First-principles data

| Crystal | Space group | Method | Result |
|---|---|---|---|
| Cr5Ta3N4 | P4mm | r2SCAN | electrons per atom (filled shells, Cr 3d) 4.9; band centre from the Fermi level (filled shells, Cr 3d) -2.57 eV; electrons per atom (filled shells, Ta 5d) 3.4; band centre from the Fermi level (filled shells, Ta 5d) -4.49 eV; electrons per atom (filled shells, N 2p) 4.2; band centre from the Fermi level (filled shells, N 2p) -6.14 eV |
| NaLiRuO3 | C2/m | r2SCAN | mean electron effective mass 19.00 electron masses |